First-principles data

With r²SCAN+rVV10 on rescaled rev-vdW-DF2 geometries, we obtain for atomic F on the Si/Ti-terminated TiSi(210) surface (axes b < c < a, 1.0 F atoms/nm², most stable site) (remark: the same calculation in rev-vdW-DF2 missed its lab check on pure metals) a F adsorption energy relative to gas-phase HF − ½ H$_2$, negative when exothermic of -1.57 eV.